Within HSE06 hybrid DFT, a tantalum interstitial (Ta(i)) in t-hafnium oxide (remark: a lower state may be missing; spin-orbit coupling matters here, and is left out; less sure for a partly filled d or f shell; the host's gap may be too narrow; this method missed its lab check) is found to have a charge-state transition level (+3/+1) referenced to the VBM of 3.98 eV and a charge-state transition level (+3/+1) under the CBM of 2.33 eV. When SiC (4H, P63mc) is measured, the defect level below the conduction band is 0.15 eV (for Cr, acceptor) and the defect level below the conduction band is 0.74 eV (for Cr, acceptor, Cr3 centre, DLTS and radiotracer). Chromium replacing silicon (Cr(Si)) in 4H-silicon carbide (at the k site of Si, total magnetic moment 2 μ_B for q = 0 and 3 μ_B for q = -1) was studied in HISS (remark: this method missed its lab check), where its charge-state transition level (0/-1) referenced to the VBM equals 2.43 eV and its charge-state transition level (0/-1) under the CBM equals 1.26 eV. Magnesium replacing yttrium (Mg(Y)) in yttrium aluminum garnet (YAG) was studied in DD-RSH-CAM (remark: a charge may not be stable; the host's gap may be too wide; this method missed its lab check), where its charge-state transition level (+3/+2) referenced to the VBM equals 1.30 eV and its charge-state transition level (+3/+2) under the CBM equals 6.79 eV. Within HSE06 hybrid DFT, an adatom of Sb on free-standing monolayer 2H-MoSe2 (remark: the defect holds the carrier little better than the perfect sheet does; such values missed their lab check) is found to have a charge-state transition level (0/-1) referenced to the VBM of 2.12 eV, a charge-state transition level (0/-1) under the CBM of -0.15 eV and a (0/-1) charge transition level relative to the vacuum level of -3.60 eV.